r²SCAN run on SiO2/HfO2 (amorphous, oxide dipole layer with Al/Nb = 50/50) (remark: a learned potential made the glass) finished: change in thickness on adding the layer = 2.68 angstrom, (E − E_crystalline oxide) per cation = 0.207 eV
r²SCAN run on SiO2/HfO2 (amorphous, oxide dipole layer with Cs/Ba = 75/25) (remark: a learned potential made the glass) finished: change in thickness on adding the layer = 3.76 angstrom, (E − E_crystalline oxide) per cation = -1.49 eV